DFT results

| Compound | Case | Functional | Remark | Layer-averaged cation Bader charge (cation layer 1) [e] | Layer-averaged cation Bader charge (cation layer 2) [e] | Layer-averaged cation Bader charge (cation layer 3) [e] | Layer-averaged cation Bader charge (cation layer 4) [e] | Layer-averaged cation Bader charge (cation layer 5) [e] | Layer-averaged cation Bader charge (cation layer 6) [e] |
|---|---|---|---|---|---|---|---|---|---|
| wurtzite Al0.67Sc0.33N(0001) thin-film capacitor with its top and bottom Mo(110) electrodes shorted together | 8 cation planes thick, ordered alloy with zigzag chains of the rarer cation, bcc Mo strained to fit the film, abrupt single-domain model, with 1 N removed and 1 O added for each outermost cation at its top interface, polarized toward the top interface, planes counted from the interface that the polarization points away from | r2SCAN+rVV10 | not checked against measurements | 2.18 | 2.23 | 2.23 | 2.22 | 2.22 | 2.22 |
| orthorhombic (Pca2_1) HfO2(001) ferroelectric capacitor with Ti-terminated TiN(111) electrodes at zero bias | 8 cation planes thick, rock-salt TiN strained to fit the film, abrupt single-domain model, polarization counted from cubic fluorite, with 1/2 O removed and 1/2 N added for each outermost cation at its top interface, polarized toward the top interface, planes counted from the interface that the polarization points away from | r2SCAN+rVV10 | not checked against measurements | 2.15 | 2.65 | 2.66 | 2.66 | 2.66 | 2.65 |
| orthorhombic (Pca2_1) Hf0.5Zr0.5O2(001) ferroelectric capacitor with O-terminated IrO2(100) electrodes at zero bias | 8 cation planes thick, ordered alloy, rutile IrO2 strained to fit the film, abrupt single-domain model, polarization counted from cubic fluorite, with 1 O added for each outermost cation at its top interface, polarized toward the top interface, planes counted from the interface that the polarization points away from | r2SCAN+rVV10 | not checked against measurements | 2.65 | 2.66 | 2.67 | 2.67 | 2.67 | 2.67 |
| wurtzite Zn0.67Mg0.33O(0001) thin-film capacitor with its top and bottom W(110) electrodes shorted together | 8 cation planes thick, ordered alloy with zigzag chains of the rarer cation, bcc W strained to fit the film, single domain, planes counted from the interface that the polarization points away from | r2SCAN+rVV10 | not checked against measurements; the electrode is strained by up to 5.7%; an interface reacted | 1.15 | 1.39 | 1.40 | 1.40 | 1.40 | 1.40 |
| short-circuited Pt(001)/BaTiO3(001)/Pt(001) capacitor with a tetragonal P4mm film | 17 cation planes thick, ending in TiO2, fcc Pt strained to fit the film, abrupt single-domain model, with Sn in place of all the outermost cations at its top interface, polarized toward the top interface, reached by spontaneous reversal from the opposite polarity, planes counted from the interface that the polarization points away from | r2SCAN+rVV10 | not checked against measurements | 2.19 | 1.57 | 2.28 | 1.57 | 2.28 | 1.57 |
| zero-bias MIM junction of FE ZrO2(001) (Pca2_1) with Ir(110) on both sides | 8 cation planes thick, fcc Ir strained to fit the film, abrupt single-domain model, polarization counted from cubic fluorite, polarized from bottom to top, with one O moved from the film's outermost layer into the electrode at the top interface, one per 80 Å², neutral cell, planes counted from the interface that the polarization points away from | r2SCAN+rVV10 | not checked against measurements; an electrode reconstructed; the defect may be spread over several sites | 2.60 | 2.68 | 2.68 | 2.68 | 2.68 | 2.68 |
| orthorhombic (Pca2_1) Hf0.5Zr0.5O2(001) ferroelectric capacitor with Ta-terminated TaN(111) electrodes at zero bias | 10 cation planes thick, ordered alloy, rock-salt TaN strained to fit the film, abrupt single-domain model, polarization counted from cubic fluorite, planes counted from the interface that the polarization points away from | r2SCAN+rVV10 | not checked against measurements; an electrode reconstructed | 2.31 | 2.66 | 2.67 | 2.67 | 2.67 | 2.67 |
| orthorhombic (Pca2_1) Hf0.5Zr0.5O2(001) ferroelectric capacitor with Ti-terminated TiN(111) electrodes at zero bias | 8 cation planes thick, ordered alloy, rock-salt TiN strained to fit the film, abrupt single-domain model, polarization counted from cubic fluorite, with Sc in place of all the outermost cations and 1/2 O removed for each outermost cation at its top interface, polarized away from the top interface, planes counted from the interface that the polarization points away from | r2SCAN+rVV10 | not checked against measurements; the film became distorted at an interface | 1.92 | 2.66 | 2.67 | 2.67 | 2.67 | 2.65 |
| a shorted capacitor of tetragonal (P4mm) PbTiO3 (001) between Fe(001) electrodes | 17 cation planes thick, ending in PbO, bcc Fe strained to fit the film, abrupt single-domain model, planes counted from the interface that the polarization points away from | r2SCAN+rVV10 | not checked against measurements | 1.32 | 2.30 | 1.43 | 2.30 | 1.43 | 2.30 |
| a shorted capacitor of wurtzite Al0.86B0.14N (0001) between Al(111) electrodes | 8 cation planes thick, ordered alloy with zigzag chains of the rarer cation, fcc Al strained to fit the film, abrupt single-domain model, planes counted from the interface that the polarization points away from | r2SCAN+rVV10 | not checked against measurements; the electrode is strained by up to 5.2%; an electrode reconstructed | 2.36 | 2.37 | 2.36 | 2.36 | 2.36 | 2.36 |
| (0001)-oriented wurtzite Al0.75Y0.25N between short-circuited tantalum-terminated TaC(111) electrodes | 8 cation planes thick, ordered alloy with zigzag chains of the rarer cation, rock-salt TaC strained to fit the film, abrupt single-domain model, planes counted from the interface that the polarization points away from | r2SCAN+rVV10 | not checked against measurements; the electrode is strained by up to 6.2% | 2.26 | 2.28 | 2.28 | 2.28 | 2.28 | 2.28 |